| Crystal | Symmetry | Case | Theory | Remark | Germanium 2p initial-state core-level shift (CLS) in binding energy with respect to the pristine crystal, for the one atom with the lower value among 2 inequivalent types 4.5 Å from the center of the defect [eV] | Average initial-state Ge 2p core-level shift (CLS, binding-energy scale) from pristine bulk for 2 atoms in the shell 4.5 Å from the defect center, higher in value of the shell's 2 environments [eV] | Initial-state Ge 2p core-level binding energy shift relative to the pristine crystal for an atom 5.4 Å from the defect center [eV] |
|---|---|---|---|---|---|---|---|
| diamond-cubic Ge | #227 | C–N complex (C_Ge–N_Ge), at the experimental lattice parameters, charge state -3 | r2SCAN meta-GGA | such values missed their lab check; one k-point can split like atoms by about 0.3 eV | -0.75 | -0.40 | -0.71 |